Calculated properties

amorphous indium-zinc oxide (5:1 In:Zn), O atom (neighbours Zn at 1.97 Å (which has 4 O), In at 2.12 Å (6 O), In at 2.20 Å (4 O), In at 2.39 Å (6 O); 3.05 Å from the defect) at an O vacancy (charge +1; the missing O was bonded to 2 In and 1 Zn; nearest metals In at 1.6 Å, Zn at 2.1 Å, In at 2.5 Å, In at 2.6 Å and Zn at 2.7 Å) / r²SCAN (remark: a learned potential made the glass; it may ionize in a larger cell; this form is never the stable one in HSE06) / s-like net spin within the atom's PAW radius 0.006 electrons / p-orbital spin population in the atom's PAW sphere 0.067 electrons